Simulation summary

With DD-PBE0 on HSE06 geometries, we obtain for the complex formed by a Zr substitutional on Al and a Zn substitutional on Al (Zr_Al–Zn_Al) in alpha-Al2O3 (space group R-3c) (charge +1, spin 1/2, about C1 symmetry, nucleus: Al with 6 O at 1.85 to 2.02 Å, 2.02 Å from the atom with the most spin) (remark: the isotropic part lacks core polarization) a ²⁷Al Fermi contact coupling A_iso of -9.39 MHz and an axial part b of the aluminum-27 hyperfine interaction (A∥ = A_iso + 2b) of 0.87 MHz. With r²SCAN on HSE06 geometries, we obtain for Hf on Al's site next to a vacancy of Al in wurtzite AlN (space group P63mc) (charge -1, spin 1/2, about C1 symmetry, nucleus: Al with 4 N at 1.87 to 1.90 Å, 1.87 Å from the atom with the most spin) (remark: the isotropic part lacks core polarization) a ²⁷Al Fermi contact coupling A_iso of -29.4 MHz and an axial part b of the aluminum-27 hyperfine interaction (A∥ = A_iso + 2b) of 0.80 MHz.